We ran r²SCAN on a neutral B interstitial in Cu2In (space group Fd-3m) (24-atom cell) and found that its mean density of states in a window of roughly ±0.4 eV centred on E_F is 0.208 states/eV per atom.
When a neutral Zn-site vacancy (VZn) (14-fold site) in intermetallic BaLa2Zn3 (space group P4/mmm) (24-atom cell) is calculated with GGA-PBEsol, the mean density of states in a window of roughly ±0.4 eV centred on E_F is 0.978 states/eV per atom.
We ran HSE on a neutral Cu-site vacancy (VCu) (site 3 of 3) in intermetallic RuCu3Al6 (space group P3m1) (30-atom cell) and found that its mean density of states in a window of roughly ±0.4 eV centred on E_F is 0.197 states/eV per atom.
We ran GGA-PBEsol on the (010) facet of intermetallic RuRh2Pt6 (space group C2/m) (7.7 Å film) and found that its work function Φ is 5.55 eV.
When neutral interstitial Zn (Zn_i) in Cd2S3Se3Zn4 (space group P3m1) (48-atom cell) is calculated with r²SCAN+D4 (remark: doubtful), the total magnetization of the cell is 0.222 μ_B and the largest single-site spin moment (m_max) is 0.068 μ_B.
When a neutral As-on-Ga antisite (AsGa) (site 4 of 8) in ordered GaAs0.875Sb0.125 (space group Pm) (32-atom cell, from the pure elements) is calculated with HSE (remark: doubtful: it includes the strain energy of another functional's geometry), the energy of formation is 2.37 eV.
When the gold bismuth arsenide AuBi2As (space group R3m) is calculated with r²SCAN, the formation enthalpy is 0.10 eV atom⁻¹.
When a slab model of the (010) surface of strontium nickel fluoride SrNiF4 (about 7 Å thick (on the ordered crystal's own axes), with Br for the outermost F) is calculated with vdW-DF-cx, the VBM depth below vacuum is 6.42 eV.
We ran optB86b-vdW on an ultrathin sheet of Br2FY (space group Immm) (4 layers) and found that its VBM depth below vacuum is 7.51 eV.
We ran PET-MAD-S 1.6 (machine-learned potential) on AsAu2BaPSr (space group C2221) and found that its modulus of rigidity (Hill average) is 30.65 GPa, its Young's modulus (Voigt–Reuss–Hill average) is 78.84 GPa, its highest Γ-point phonon frequency of the simulation cell is 285.2 cm^-1, its mixing enthalpy with respect to I-4m2 BaSrAu2P2 and I-4m2 BaSrAu2As2 is 5.963 meV/atom, its Poisson's ratio from the Hill-averaged bulk and shear moduli is 0.286 and its isotropic aggregate V_P is 3.605 km/s.
When the (10-10) surface of Ti6CoS2 (space group P-62m) (5.8 Å film) is calculated with vdW-DF-cx, the mean density of states in a window of roughly ±0.2 eV centred on E_F is 1.267 states/eV per atom.
We ran LDA on the (110) facet of intermetallic VPd3Cu2 (space group P4/mmm) (11.6 Å film) (remark: doubtful: it includes the strain energy of another functional's geometry) and found that its surface energy per unit area is 2.37 J/m².
When Cd on the Au site (CdAu) in gold niobium telluride Au3NbTe4 (space group P-43m) (1 in 12) is calculated with GGA-PBEsol (remark: doubtful: the moment doesn't fit the electron count, so bands are partly filled on this k-mesh), the total magnetization of the cell is 0.507 μ_B and the largest single-site spin moment (m_max) is 0.156 μ_B.
When the (010) facet of sodium copper fluoride Na2CuF4 (space group P21/c) (4.6 Å film) is calculated with GGA-PBEsol, the net magnetization is 0.14 μB per atom.
When the (100) facet of barium mercury antimonide Ba2HgSb2 (space group Cmc21) (9.7 Å film) is calculated with HSEsol, the computed direct band gap is 1.312 eV.
When Al on the Sb site (AlSb) in rhodium gallium antimonide RhGaSb (space group F-43m) (1 in 8) is calculated with r²SCAN-L, the mean density of states in a window of roughly ±0.4 eV centred on E_F is 0.456 states/eV per atom.